Calculated properties

## fluorinated α-Al2O3(1-102), with 8.2 terminal F and 8.2 bridging F per nm², recoil ejection of AlF from the surface, kick along the outward normal to the group AlF as a whole with ligands that it shared with its neighbours, which has 5 Al-O and 2 F-Al bonds to the surface and whose Al lies 3.19 Å below the highest atom, 1.22 nm² cell at 0 K, one trajectory after a recoil of 21.16 eV
r2SCAN molecular dynamics results
E_k of AlF normal to the surface (t = 59.94 fs): 4.13 eV
E_k of AlF normal to the surface (t = 72.04 fs): 2.97 eV
E_k of AlF normal to the surface (t = 87.09 fs): 2.47 eV
E_k of AlF normal to the surface (t = 105.87 fs): 1.47 eV
E_k of AlF normal to the surface (t = 122.83 fs): 2.03 eV
E_k of AlF normal to the surface (t = 140.15 fs): 1.14 eV